Simulation summary

zinc monoxide (ZnO) [P3m1, trigonal], -2.4% biaxial strain in the (0001) plane / DD-RSH-CAM / calculated minimum direct band gap 3.808 eV [experiment: unstrained ZnO (P63mc): band gap = 3.2 eV (300 K)]